{"compound": "freestanding ZrO2 membrane with (110) faces and 6 cation layers, derived from the tetragonal P42/nmc polymorph", "system": "reference cell for hkl: 3.6 × 3.6 × 5.2 Å, adsorbate loading per face: 4 H2O per 26 Å²", "method": "r²SCAN+rVV10", "remark": "not checked against measurements; the bare film is only metastable; some molecules are loosely bound and turn easily; sensitive to the arrangement of H", "ionization potential change ΔI compared with the bare slab (bulk valence band top to vacuum level, both faces averaged) [eV]": -1.38}
{"compound": "self-standing TiO2(210) film of 4 cationic layers derived from the bulk brookite structure", "system": "reference cell for hkl: 9.2 × 5.4 × 5.1 Å, adsorbate loading per face: 4 H2O per 73 Å²", "method": "one-shot HSE06 on r²SCAN+rVV10 orbitals and geometries", "remark": "not checked against measurements; sensitive to the arrangement of H", "ionization potential change ΔI compared with the bare slab (bulk valence band top to vacuum level, both faces averaged) [eV]": -0.33}
{"compound": "free-standing (101) slab of polar orthorhombic (Pca21) Hf0.5Zr0.5O2 with 8 cation layers", "system": "polar axis c, Hf and Zr in alternate planes, with 1 × (O replaced by N on the positive face and H⁺ added on the negative face) per 37 Å² cell", "method": "r²SCAN+rVV10", "remark": "not checked against measurements; the bare film is only metastable; sensitive to the arrangement of H", "ionization potential change ΔI compared with the bare slab (bulk valence band top to vacuum level, both faces averaged) [eV]": -0.25}
{"compound": "free-standing (100) slab of polar orthorhombic (Pca21) HfO2 with 6 cation layers", "system": "P ∥ c, 1 HCl(ads) per face, 25 Å² cell", "method": "r²SCAN+rVV10", "remark": "not checked against measurements; the bare film is only metastable; sensitive to the arrangement of H", "ionization potential change ΔI compared with the bare slab (bulk valence band top to vacuum level, both faces averaged) [eV]": 0.45}
{"compound": "freestanding ZnO thin film with (100) surfaces and 8 cation layers derived from the Fm-3m rocksalt structure", "system": "2×2 slab model with a 36 Å² cross section, 4 H2O added to each of its two faces", "method": "one-shot HSE06 on r²SCAN+rVV10 orbitals and geometries", "remark": "not checked against measurements; sensitive to the arrangement of H", "ionization potential change ΔI compared with the bare slab (bulk valence band top to vacuum level, both faces averaged) [eV]": 0.51}